Calculated properties

## ZrTiO$_{4}$ (Cmmm, No. 65), biaxially strained by +1% in the (001) plane
rigid-ion Morse (force field) results
energy relative to the unstrained cell: 3.308 meV/atom
mean in-plane stress, positive in tension: 4.502 GPa

## Sb2SSeTe, sheet, +3% biaxial strain in its plane
PBE results
energy relative to the unstrained cell: 13.21 meV/atom
mean in-plane stress, positive in tension: 2.326 N/m